First-principles data

compound  space group  system  method  result
BiTi4N2S  #187  neutral Ti-on-Bi antisite (Ti_Bi), supercell size: 32 atoms  DFT-HSE06  electronic density of states near the Fermi level (within about 0.4 eV) 0.386 states/eV per atom
NbW2Mo4 intermetallic  #69  (100) facet, 4.7 Å thin film  DFT-HSE06  electronic density of states near the Fermi level (within about 0.2 eV) 0.625 states/eV per atom
ordered TaW0.5Mo0.5  #225  -  rSCAN  electronic density of states near the Fermi level (within about 0.4 eV) 0.730 states/eV per atom
TiSr2O3F2 (100) surface  #129  3.8 Å thin film  HSE12s  CBM depth below vacuum 1.53 eV
titanium gallium fluoride TiGaF5  #15  neutral vacancy on the Ga sublattice (V_Ga), supercell size: 28 atoms  MS-PBEl  net spin magnetisation per cell 1 μB; maximum local spin moment 0.465 μB
Sn2Mo2Se5S3  #6  -  r²SCAN+rVV10  avg. distance from S to its 2 NNs 2.430 Å; avg. distance from Se to its 2 NNs 2.626 Å
double perovskite TiNiLa2O6 (010) surface  -  11.1 Å thin film  r²SCAN+rVV10  CBM depth below vacuum 3.44 eV
hafnium tantalum molybdenum carbide HfTa2MoC3  #160  -  DFT-PBEsol  formation energy per atom -0.55 eV per atom